* V3Mo3Sb2(10-10) [R32, #155], 10.1 Å film: HSE06 DOS within ~0.2 eV of EF 0.524 states/eV per atom
* PdAuIn2 [Fm-3m], (110) surface, 9.4 Å film: rev-vdW-DF2 (remark: doubtful) DOS within ~0.2 eV of EF 0.427 states/eV per atom
* RuCrO4 [Cmmm, #65]: optB86b-vdW DOS within ~0.2 eV of EF 0.655 states/eV per atom, spin polarization near the Fermi level -11.13 %, largest atomic spin magnetic moment 1.944 μB
* Sc3RuCo2Sn3(10-10) [P-62m, #189], 19.2 Å film: r²SCAN DOS within ~0.2 eV of EF 0.638 states/eV per atom, spin polarization near the Fermi level -25.36 %, largest atomic spin magnetic moment 1.103 μB
* MgYAu2 [P63/mmc, #194]: r2SCAN-L DOS within ~0.2 eV of EF 0.636 states/eV per atom
* NbW2S3Te3 [Cm, #8]: r²SCAN DOS within ~0.2 eV of EF 0.370 states/eV per atom
* Pd6Al5(001) [Immm, #71], 12.9 Å film: HSE06 DOS within ~0.2 eV of EF 0.308 states/eV per atom
* VPd11(010) [Cmmm, #65], 17.4 Å film: HSE06 DOS within ~0.2 eV of EF 0.734 states/eV per atom
* Y2TeSe [P4mm, #99]: vdW-DF3-opt1 DOS within ~0.2 eV of EF 0.484 states/eV per atom, mean magnitude of the group velocity on the Fermi surface 5.596 10⁵ m/s
* InBi(010) [Pmmn, #59], 11.3 Å film: HISS+SOC (remark: doubtful) DOS within ~0.2 eV of EF 0.427 states/eV per atom
* Ni4Au2Sn7 [C2/m], (100) surface, 6.6 Å film: PBEsol DOS within ~0.2 eV of EF 0.636 states/eV per atom
* BaZn2Al(11-20) [R3m, #160], 6.5 Å film: vdW-DF-cx (remark: doubtful) DOS within ~0.2 eV of EF 0.714 states/eV per atom